Ti$_3$Zr$_3$Ge$_2$P (space group P$\bar{6}$2m) | r2SCAN+SOC | density of electronic states g(E) within roughly 0.2 eV on either side of the Fermi level: 0.325 states/eV per atom
Y3AuCu2 (space group P4/mmm) | LDA (VWN) | density of electronic states g(E) within roughly 0.2 eV on either side of the Fermi level: 0.595 states/eV per atom
Cu$_2$AgIr (space group P4/mmm) | MVS | density of electronic states g(E) within roughly 0.2 eV on either side of the Fermi level: 0.825 states/eV per atom | mean carrier speed at the Fermi energy: 3.709 10⁵ m/s
Ni$_2$PtSi$_4$ (space group R$\bar{3}$m), under an applied pressure of 6 GPa | PBEsol | density of electronic states g(E) within roughly 0.2 eV on either side of the Fermi level: 0.262 states/eV per atom
AgCu (space group Fd$\bar{3}$m), keeping the PdAg lattice | rSCAN (remark: doubtful) | density of electronic states g(E) within roughly 0.2 eV on either side of the Fermi level: 0.310 states/eV per atom
Os$_2$TiGe (space group Fm$\bar{3}$m) | r2SCAN | density of electronic states g(E) within roughly 0.2 eV on either side of the Fermi level: 0.023 states/eV per atom
CuAgLi (space group Imm2), keeping the AuAgCu lattice | r2SCAN | density of electronic states g(E) within roughly 0.2 eV on either side of the Fermi level: 0.293 states/eV per atom | Drude plasma energy ħω_p averaged over directions: 7.359 eV | ρ$_{0λ}$ averaged over transport directions: 9.908 10⁻¹⁶ Ω m²
Co$_2$Si (space group Fm$\bar{3}$m) | HSE06 | density of electronic states g(E) within roughly 0.2 eV on either side of the Fermi level: 0.504 states/eV per atom | degree of spin polarisation around E$_F$: -68.17 % | maximum local spin moment: 0.764 μ_B